[DFT (r2SCAN)] zinc-blende CdTe, substitutional Cl on the Te site adjacent to a H interstitial defect, charge 0, Cs symmetry, atom: the defect's H, with 2 Cd as neighbours: maximum eigenvalue of the atom's 3×3 on-site Hessian block (all other atoms frozen) = 7.64 eV/Å², intermediate principal value of the onsite force-constant tensor Φ_ii (all other atoms clamped) = 1.48 eV/Å², self-force constant along the softest principal axis with the rest of the lattice frozen = 0.73 eV/Å², harmonic zero-point energy difference (H minus D) = 45 meV
[r²SCAN+rVV10//rev-vdW-DF2] AlCl/RuAl(110), Al/Ru-terminated surface, 1.01 nm² cell (remark: not checked against measurements; lies above a mixture of thinner and denser layers in rev-vdW-DF2; the slab's lower magnetic state isn't used): average binding energy per adsorbate at 2.0 per nm², with negative meaning bound = -3.76 eV, average binding energy per adsorbate at 3.9 per nm², with negative meaning bound = -3.88 eV, average binding energy per adsorbate at 5.9 per nm², with negative meaning bound = -3.94 eV
[PBEsol on HSE06 geometries] diamond cubic Si (Fd-3m), S on Si's site, charge +1, spin 1/2, about Td symmetry, nucleus: Si with 4 Si at 2.36 to 2.37 Å, 5.87 Å from the atom with the most spin, mean of 12 alike (remark: the isotropic part lacks core polarization): A_iso(²⁹Si) = -13.5 MHz, anisotropic ²⁹Si hyperfine constant b (A∥ = a + 2b) = -0.38 MHz
[hybrid DFT (HSE06)] alpha-Al2O3 (R-3c), Y on Al's site next to a vacancy of Al, charge 0, spin 1/2, about C1 symmetry, nucleus: O with 4 Al at 1.84 to 2.01 Å, 2.51 Å from the atom with the most spin (remark: a lower, rearranged state exists): p-orbital spin population in the atom's PAW sphere = 0.079 electrons
[HSE06 on r²SCAN geometries] amorphous gallium-zinc oxide (1:1 Ga:Zn), O atom (bonded to 1 Ga and 2 Zn; 1.73 Å from the defect) at interstitial H (charge -1; as a hydroxyl; nearest metals Zn at 2.2 Å, Zn at 2.3 Å, Ga at 2.4 Å, Ga at 2.5 Å and Zn at 2.6 Å) (remark: such values missed their lab check; a learned potential made the glass; metals trap two of the electrons; includes a lasting rearrangement of the glass): ¹⁷O QCC (C_Q) = 5.89 MHz
[PBEsol on r²SCAN geometries] NNb2 (P-31m, #162), vacancy-mediated Ir diffusion, on Nb's site, paired with a vacancy of Nb, rich limits set by the pure elements or spontaneous vacancies, ignoring other compounds (remark: the same calculation in r2SCAN missed its lab check; diffusion in real samples may be far faster): E_a for diffusion, equilibrium c_v, Nb-rich = 5.62 eV, E_a for diffusion, equilibrium c_v, N-rich = 4.01 eV
[DD-r²SCAN] A-La2O3, substitutional Sb on the La site, net spin 1 μB at charge +1 and 0 μB at charge 0 (remark: one charge is never the lowest (negative U)): (+/0) defect level above the top of the valence band = 2.35 eV, (+/0) defect level below the bottom of the conduction band = 3.68 eV
[optB88-vdW//rev-vdW-DF2] CH3CH2CHCH2 adsorbed on Ir(100) (remark: the same calculation in rev-vdW-DF2 missed its lab check): E_ad (negative = bound) = -1.74 eV, energy of formation from CH4(g) and H2(g) = 1.69 eV
[r²SCAN molecular dynamics] AlAs (F-43m, #216), As recoil, bonded to 4 Al, 144-atom cell at 0 K, kicked along [-0.2 -1 -0.57], 29° from pointing at a bonded neighbour, on a line that passes 1.2 Å from the Al atom 2.1 Å ahead, one trajectory after a recoil of 29.7 eV: recoil atom displacement after 6.49 fs = 0.56 Å, recoil atom displacement after 7.82 fs = 0.67 Å, recoil atom displacement after 12.03 fs = 1.00 Å, recoil atom displacement after 18.39 fs = 1.44 Å, recoil atom displacement after 27.73 fs = 2.01 Å, recoil atom displacement after 40.52 fs = 2.69 Å
[rev-vdW-DF2] SiH2I2* → SiH2I* + I* on Br-precovered, Si-terminated Mo3Si(110) (7.4 Br/nm²), 1.35 nm² cell (remark: this method missed its lab check on clean surfaces' barriers; the layer rearranges into a higher form than its reference, and a lower one may exist; any barrier to entering the layer is left out): energy of the activated complex relative to the reactant in the gas phase = 1.21 eV
[ωB97M(2) with measured sublimation enthalpies] reaction Rh(Me-amd)(CO)2(g) + 2 H2O(g) → Rh(s) + CH3NC(CH3)NCH2(g) + 2 CO2(g) + 5/2 H2(g), Me-amd: N,N'-dimethylacetamidinate (remark: the same calculation in ωB97M-V missed its lab check): ΔH_r at 298 K = 0.92 eV
[ωB97M-V/SMD//B3LYP-D4] intermediate in the aqueous oxidation of the Si-C bond of Si(OH)F2-CH3 (a cluster model of a low-k organosilicate) by H2SO5, 3 further explicit waters, etchant at 1 mol/L, its parts already together, multistep oxidation; at this point: adduct: Wiberg index of the scissile Si–C bond to the leaving group = 0.79, intrinsic atomic orbital (IAO) charge on the Si center = 1.90 e, IAO charge q(C) of the leaving atom = -0.93 e
[HSE06 on r²SCAN geometries] amorphous In-Ga-Zn-O (In:Ga:Zn = 1:3:6), Ga atom (bonded to 4 O; 3.59 Å from the defect) at interstitial H (charge -1; as H on metal; nearest metals Zn at 1.7 Å, Ga at 1.9 Å, Zn at 2.1 Å, Ga at 2.4 Å and Zn at 2.9 Å) (remark: such values missed their lab check; a learned potential made the glass; usually not the lowest form at this charge): ⁷¹Ga C_Q = -9.6 MHz
[r²SCAN+rVV10] HfO2(-111) (monoclinic, fluorinated surface, 18.3 F/nm²), ligand transfer F* + HBr → Br* + HF, which hands Br to a top Hf atom (originally bonded to 5 F and 3 O), 1.31 nm² cell (remark: this method missed its lab check on barriers; a higher saddle may lie on the way; a lower path may exist; a surface atom is also pulled from its site; the saddle covers only part of the step; the starting site has a lower form; the surface is metastable, as it has a lower form): activation barrier relative to the adsorbed state = 1.05 eV, TS energy relative to separated reactants = 0.68 eV
[HSE06 on r²SCAN geometries] amorphous indium-gallium oxide (1:5 In:Ga), In atom (bonded to 6 O; 3.76 Å from the defect) at an O vacancy (charge +2; the missing O was bonded to 1 In and 2 Ga; nearest metals Ga at 2.1 Å, In at 2.3 Å, Ga at 3.1 Å, Ga at 3.5 Å and In at 3.6 Å) (remark: such values missed their lab check, which had only other elements; a learned potential made the glass): ¹¹⁵In quadrupolar coupling constant C_Q = 389 MHz
[r²SCAN with a full core hole] amorphous indium-zinc oxide (5:1 In:Zn), O atom (of a hydroxyl; neighbours In at 2.12 Å (which has 5 O), In at 2.21 Å (6 O); H at 0.993 Å; 0.99 Å from the defect) at interstitial H (charge +1; as a hydroxyl; nearest metals In at 2.6 Å, In at 2.7 Å, In at 2.8 Å, In at 2.9 Å and In at 3.1 Å), 1 eV broadening, energy scale calibrated to ZnO's measured peak (remark: not checked against measurements; a learned potential made the glass): O K-edge XANES peak height (absolute cross section, peak 1 of 2) = 0.69 Mb, O K-edge absorption cross section at the 2nd of 2 peaks = 1.34 Mb
[DFT (r2SCAN)] Br-doped Σ3 (111)[1-10] symmetric tilt grain boundary of fcc Cu, one solute atom per 0.66 nm² (remark: only its sign was checked against measurements): Rice-Wang embrittlement energy per solute atom, signed negative for embrittlers and positive for cohesion enhancers, solute not redistributed after cleavage = -3.55 eV, change in the Griffith work of interfacial separation due to the solute (solute left at the site where cleavage finds it) = -0.86 J m-2
[r²SCAN ΔSCF] Ge-I, As–vacancy pair (E center), at the measured lattice, charge -1, atom: As with 3 Ge at 2.48 Å, part of the defect (remark: such values missed their lab check; the ground state's spin is unsure; one k-point can split like atoms by about 0.3 eV): As 3d core-level binding energy shift relative to substitutional As on the Ge site in charge state +1 = -1.14 eV, initial-state component of the As 3d XPS chemical shift, referenced to arsenic substituting for germanium in the +1 charge state = -1.20 eV, final-state relaxation contribution to the As 3d BE shift (reference: As on the Ge sublattice at charge +1) = 0.06 eV
[r²SCAN+rVV10//rev-vdW-DF2] bond cleavage in SiI2N(CH3)2* yielding N(CH3)2* and SiI2* on the Sc/Si-terminated (010) facet of ScSi (axes chosen so that c < a < b) (remark: the same calculation in rev-vdW-DF2 missed its lab check; a reactant or product has no intact minimum; further bonds break past the saddle): energy barrier for the surface reaction from the adsorbed initial state = 0.83 eV
[HISS + one-dimensional multiphonon theory with HSE06 coupling] CaF2 (Fm-3m, #225), H interstitial defect, net spin 1 μB at charge 0 and 0 μB at charge -1 (remark: one charge is never the lowest (negative U); such values missed their lab check badly, and real capture can be far faster): direct multiphonon electron capture cross-section at 300 K, charge state 0 = 1.7e-18 cm²
[rev-vdW-DF2] clean Mo(110), band of the symmetric C-H stretch of CH3 bonded to three Mo (one mode per cell) at the reacting site after the step OMe* → O* + CH3* (earlier: OMe is adsorbed alone), 1.1 nm² cell (remark: such values missed their lab check in r2SCAN+rVV10; the product may have lower forms): harmonic vibrational wavenumber ν̃ = 2604 cm^-1
[r²SCAN with a full core hole] amorphous In-Ga-Zn-O (In:Ga:Zn = 2:1:3), O atom (neighbours Ga at 1.87 Å (which has 4 O), Ga at 1.92 Å (4 O), Zn at 2.00 Å (4 O); 1.8 Å from the defect) at an O vacancy (charge +2; the missing O was bonded to 1 In, 1 Ga and 2 Zn; nearest metals Zn at 2.2 Å, Ga at 2.3 Å, Zn at 2.4 Å, In at 2.6 Å and Zn at 3.4 Å), 1 eV broadening, energy scale calibrated to ZnO's measured peak (remark: not checked against measurements; a learned potential made the glass): O K-edge XANES peak height (absolute cross section, peak 1 of 2) = 1.18 Mb, O K-edge absorption cross section at the 2nd of 2 peaks = 0.70 Mb
[DD-RSH-CAM] rhombohedral Bi2Se3, F interstitial defect (remark: a lower state may be missing; this method missed its lab check): highest stable charge q = 1 e, lowest stable charge state q = -1 e
[LAK on r²SCAN geometries] amorphous gallium-zinc oxide (5:1 Ga:Zn), O atom (bonded to 2 Ga and 1 Zn at 1.82 to 2.06 Å) (the higher in coupling of 2 such), defect-free, quenched sample 4 (remark: such values missed their lab check; a learned potential made the glass): ¹⁷O QCC (C_Q) = 4.19 MHz